Computed values

At the hybrid DFT (HSE06) level, NaLi5Br2I4 (No. 65) (remark: doubtful: it includes the strain energy of another functional's geometry) shows a mixing energy relative to Na3BrI2 and Li3BrI2 in the I4/mmm structure of 4.140 meV atom⁻¹.